Calculated properties

orthorhombic Hf3TiN2 (Amm2) was studied in MACE-MPA-0 (machine-learned potential), where its enthalpy of formation equals -1.3 eV atom⁻¹.
C15 CaAl2 was studied in r2SCAN, where its ν_VRH equals 0.192, its longitudinal wave speed cL in a polycrystal equals 7.074 km/s, its transverse sound velocity vt of the polycrystalline aggregate equals 4.366 km/s and its elastic-constant Debye temperature TD equals 517.9 K.